Simulation summary

With r2SCAN+U, we obtain for Ba2Fe4Cr2O11 (space group R3, No. 146) a largest atomic moment of 3.68 μB, a magnetisation of 0.00 T and a lead of parallel spins over the best other order of -236 meV per magnetic atom. Calculations on FeF2 (space group C2/m, No. 12) with r2SCAN+U+rVV10 yield a largest atomic moment of 3.45 μB, a magnetisation of 0.43 T and a lead of parallel spins over the best other order of -21.8 meV per magnetic atom. As measured, FeF2 (P42/mnm) has an ordered moment of 4 μB (for Fe, 23 K). As measured, FeF2 (amorphous) has a saturation moment per atom of 1.3 μB (film, approximate; saturated at high field, below 21 K, magnetization). With DFT (r2SCAN), we obtain for T′-type La3Ni2O6 (remark: the magnetic order is undecided) a largest atomic moment of 0.58 μB, a magnetisation of 0.08 T, a size of the spin polarisation at Fermi level of 25 % and a lead of parallel spins over the best other order of 0.0 meV per magnetic atom. With DFT-PBE, we obtain for zinc-blende CoO (space group F-43m) a largest atomic moment of 2.00 μB, a magnetisation of 0.00 T and a lead of parallel spins over the best other order of -130 meV per magnetic atom. Experimentally, CoO (Fm-3m) has an ordered moment of 3.8 μB (for Co, bulk). With r2SCAN+rVV10, we obtain for Gd5Cu10Ge3Si7 (space group I4mm) (remark: the magnetic order is undecided) a largest atomic moment of 7.07 μB, a magnetisation of 1.03 T, a size of the spin polarisation at Fermi level of 1 % and a lead of parallel spins over the best other order of 1 meV per magnetic atom. Calculations on Li2MnCrS4 (space group Pc, No. 7) with DFT-PBE yield a largest atomic moment of 3.79 μB, a magnetisation of 0.00 T and a lead of parallel spins over the best other order of -39 meV per magnetic atom. With r2SCAN+U, we obtain for K2CrSnF6 (space group I4/mmm) a largest atomic moment of 3.11 μB, a magnetisation of 0.00 T and a lead of parallel spins over the best other order of -2 meV per magnetic atom. Calculations on LaCoO3 (space group Pnma, No. 62) with r2SCAN+U yield a largest atomic moment of 2.30 μB and a size of the spin polarisation at Fermi level of 100 %.